First-principles data

Na₂Li₂SnO₄ (C2/m, monoclinic); HSE06; calculated direct band gap 3.867 eV
HfPtPd₂ (I4/mmm, tetragonal); MACE-MPA-0 (machine-learned potential); C44 93.01 GPa; polycrystalline Poisson's ratio ν (Hill average) 0.341; longitudinal sound velocity v_l (polycrystalline) 4.259 km s⁻¹; isotropic aggregate V_S 2.090 km s⁻¹; θ_D from elastic constants 274.5 K